At the DFT-r2SCAN level, monoclinic MgPd2Zn3 (#12) shows a heat of formation of -0.45 eV per atom. At the DFT-HSE06 level, cubic Rb2CdNiF6 (#225) shows a computed E_gap of 5.46 eV. At the DFT-r2SCAN level, monoclinic Zr4CoCuAs2 (#6) shows a heat of formation of -0.81 eV per atom. At the DFT-r2SCAN level, monoclinic HfNbPt4 (#12) shows an imaginary part of the dielectric constant due to interband transitions at 0.5 eV of 14, an imaginary part of the dielectric constant due to interband transitions at 0.75 eV of 14, an imaginary part of the dielectric constant due to interband transitions at 1 eV of 17, an imaginary part of the dielectric constant due to interband transitions at 1.25 eV of 16, an imaginary part of the dielectric constant due to interband transitions at 1.5 eV of 14 and an imaginary part of the dielectric constant due to interband transitions at 2 eV of 15. According to r2SCAN+rVV10, tetragonal Cs2CdBr2F2 (#139) has a bromine electric field gradient (Vzz) of 22.3 ×10²¹ V/m², an EFG asymmetry parameter η at the Br site of 0.00, a magnitude of e²qQ/h at the Br site of 167 MHz, a maximum bromine nuclear quadrupole resonance (NQR) frequency of 83.3 MHz, a fluorine electric field gradient (Vzz) of 8.03 ×10²¹ V/m² and an EFG asymmetry parameter η at the F site of 0.15. At the r2SCAN+U+rVV10 level, monoclinic V3OF11 (#7) shows a bulk modulus divided by modulus of rigidity of 1.27, a speed of sound (longitudinal) of 4.02 km s⁻¹, a shear sound velocity of 2.49 km s⁻¹, a Debye sound velocity vD of 2.75 km s⁻¹, a Debye temperature of 356 K and a minimum lattice contribution to the thermal conductivity of 0.95 W/mK. At the r2SCAN+rVV10 level, tetragonal CeGdO2I2 (#99) shows a magnetic moment per atom of 0.00 μB per atom. According to r2SCAN+U, triclinic MgCr3Am4O12 (#2) has a magnetic moment per atom of 1.30 μB per atom. At the DFT-r2SCAN level, trigonal Mg7Ag2Ga (#156) shows a N(EF) of 0.34 per eV per atom. According to DFT-r2SCAN, the 119Sn Mössbauer spectrum of tetragonal Ca2IrCu3Sn4 (#115) has an average Mössbauer isomer shift (IS) referenced to CaSnO3 or SnO2 of 1.82 mm/s. According to DFT-r2SCAN, tetragonal Mg2Au3Bi (#123) has an imaginary part of the dielectric constant due to interband transitions at 3 eV of 10 and an imaginary part of the dielectric constant due to interband transitions at 5 eV of 4.2. At the DFT-r2SCAN level, orthorhombic Li3CuF6 (#33) shows a mean atoms-in-molecules (AIM) charge on Li of 0.92 e, a mean atoms-in-molecules (AIM) charge on Cu of 1.76 e and a mean atoms-in-molecules (AIM) charge on F of -0.75 e. According to DFT-r2SCAN, tetragonal RaNb5O8 (#83) has a mean atomic volume of 13.1 Å³/atom. At the DFT-HSE06 level, LaCoSeO6 (P312) shows a computed minimum direct band gap of 4.31 eV and a computed band gap with SOC of 4.28 eV. According to DFT-r2SCAN, monoclinic K4GeO3(NH2)2 (#14) has an electron effective mass along a direction 5° from the reciprocal axis c* of 0.45 m_0, a me*[010] of 0.49 m_0 and a me* at 5° from a of 0.53 m_0. According to DFT-r2SCAN, hexagonal Ta2MoB6 (#191) has a real part ε1 of the complex permittivity for 633 nm light of -14 and an imaginary relative permittivity (2nk) at 633 nm of 20.